Computed values

* Ca3SnGe5P6 (Cm): PET-OMat-S (machine-learned potential) (remark: doubtful: it includes the strain energy of another functional's geometry) energy relative to the composition-weighted average of CaGe2P2 and CaSn2P2 in their R-3m forms 6.826 meV atom⁻¹